1. a-InGaZnO4 (low density, 5.24 g/cc), Zn atom (bonded to 5 O; 3.91 Å from the defect) at interstitial H (charge +1; as a hydroxyl; nearest metals Ga at 2.5 Å, Zn at 2.5 Å, Zn at 2.9 Å, In at 3.1 Å and In at 3.4 Å): r2SCAN (remark: such values missed their lab check; a learned potential made the glass) quadrupole coupling C_Q of ⁶⁷Zn 22.3 MHz, field-gradient asymmetry η 0.57